Calculations on an O atom (bonded to 3 Zn; to 4 Zn without the defect; 1.86 Å from the defect) at interstitial H (charge +1; as a hydroxyl; nearest metals Zn at 2.5 Å, Zn at 2.5 Å, Zn at 2.6 Å, Zn at 2.6 Å and Zn at 2.6 Å) in amorphous oxide of In and Zn in the atomic ratio 1:3 with r2SCAN (remark: such values missed their lab check; a learned potential made the glass; includes a lasting rearrangement of the glass; the sign means little, as η is near 1) yield a nuclear quadrupole coupling constant C_Q of ¹⁷O of 3.05 MHz and an EFG tensor asymmetry of 0.94. Calculations on Sn on S's site in 2H-WS2 [P63/mmc] with G0W0 from r²SCAN + r²SCAN+rVV10 relaxation energies (remark: not converged with the cell's size; not checked against measurements) yield a (-/2-) thermodynamic transition level above the valence band edge of 1.20 eV. Calculations on a bilayer of α-In2Se3-type Ga2S3 (fourfold side down) on α-In2Se3-type Ga2S3 (fourfold side up) sliding from AcBbA BaAcB to AcBbA CbBaC stacking (sites lettered from the bottom, anions in capitals) with optB86b-vdW (remark: not checked against measurements; sensitive to the choice of valence shells) yield an interlayer binding energy (in AcBbA CbBaC stacking) of 19.43 meV/Å² and a peak interlayer shear stress (out of AcBbA CbBaC stacking) of 335 MPa. With transition-state theory on HSE06-D3(BJ)//r²SCAN+rVV10, we obtain for the reaction O-H* + GeH4 → O-GeH3* + H2 on amorphous Al2O3 surface bearing 7.2 OH groups per nm² (1.11 nm² supercell, gas pressure 10 Pa) (remark: r2SCAN+rVV10 missed its lab check on sticking probabilities; a higher saddle may lie on the way; a lower path may exist; one patch of a glass that a learned potential made; other bonds change too; the slab has a lower form) a log10 of the backward rate constant (s⁻¹) at 250 °C of -4.8 and a log10 of the reaction probability at 250 °C of -15.5. With scalar-relativistic r²SCAN, we obtain for an isolated system of one neutral silicon atom and one neutral silver atom (putative electronic ground state) a HOMO energy at 0.2 Å of -6.05 eV, a HOMO energy at 0.25 Å of -6.92 eV, a HOMO energy at 0.3 Å of -6.58 eV, a HOMO energy at 0.35 Å of -6.62 eV, a HOMO energy at 0.4 Å of -6.35 eV and a HOMO energy at 0.45 Å of -6.68 eV. With r²SCAN+rVV10, we obtain for the reaction NH3(g) → NH2* + H* (dissociative adsorption; NH2 goes to the Ga atom and H to the N atom) at two bonded surface atoms (bare Ga and bare N) on clean GaN(11-20) (1.14 nm² cell) a Bader charge on the reacting Ga atom in the transition state of 1.67 e and a Bader charge on the reacting H atom in the transition state of 0.49 e. Calculations on a C atom (in C11H13Hf; bonded to H, 2 C and Hf; one of 10 alike) of reacted HfCp2Me2 (split into C11H13Hf (on O) and CH3 (on Mo)) on Mo(110)-(2×1) with 0.5 ML of O in threefold hollow sites (at a coverage of 0.89/nm²) with RPBE ΔSCF on r²SCAN+rVV10 geometries (remark: not checked against measurements; other products may be lower) yield a core-level C 1s binding-energy shift (relative to C bonded to H, 2 C and Hf in gaseous HfCp2Me2, after adding the adsorbate-free surface's work function) of -0.57 eV. Calculations on gaseous W(CO)(PH3) (name: carbonyl(phosphine)tungsten) with B2GP-PLYP-D3(BJ)//ωB97X-D3(BJ) (remark: the singlet is spin-contaminated, so the true gap is probably about twice this) yield a singlet energy relative to the triplet (without ZPE) of 0.26 eV. Calculations on an N atom (bonded to 2 H and C, and to Cu of the surface) of intact adsorbed MeNH2 on pristine copper (111) substrate (at a coverage of 1.14/nm²) with r²SCAN ΔSCF on r²SCAN+rVV10 geometries (remark: not checked against measurements) yield a core-level N 1s binding-energy shift (relative to N bonded to 2 H and C in gaseous MeNH2, after adding the adsorbate-free surface's work function) of -0.37 eV, an initial-state part of the N 1s shift (relative to N bonded to 2 H and C in gaseous MeNH2, after adding the adsorbate-free surface's work function) of 2.76 eV and a final-state (screening) part of the N 1s shift (relative to N bonded to 2 H and C in gaseous MeNH2, after adding the adsorbate-free surface's work function) of -3.13 eV. With r²SCAN+rVV10, we obtain for Ge on S's site in free-standing monolayer GeS (puckered) a favored charge state with the Fermi energy at the gap centre of 0.00 e. Calculations on an isolated system of one neutral silicon atom and one neutral antimony atom (lowest-energy state found, with respect to the isolated atoms) with scalar-relativistic Hartree-Fock (remark: not checked against measurements) yield an interaction energy at a separation of 1.3 Å of 37.24 eV, an interaction energy at a separation of 1.4 Å of 25.38 eV, an interaction energy at a separation of 1.5 Å of 16.95 eV, an interaction energy at a separation of 1.6 Å of 10.95 eV, an interaction energy at a separation of 1.8 Å of 3.880 eV and an interaction energy at a separation of 2 Å of 0.844 eV. Calculations on the aqueous cleavage of the B-O bond of [B(OH)2F-OSiH3]⁻ (a cluster model of borosilicate glass) by water (3 further explicit waters, in pure water, dissociative path) with DLPNO-CCSD(T)/CBS//B3LYP-D4 plus ωB97M-V/SMD solvation (remark: this method missed its lab check; the change with temperature is unreliable) yield a common logarithm of the transition-state theory (TST) rate per bond per second in pure water at 80 °C of 1.6 and a common logarithm of the transition-state theory (TST) rate per bond per second in pure water at 160 °C of 2.2.